Cl vacancy in ErMoO4Cl [C2/m] was studied in r²SCAN with HSE06 band edges (remark: further charges may be stable), where its unpaired electron number in the q = +1 state equals 0.00 and its unpaired electron number in the q = 0 state equals 1.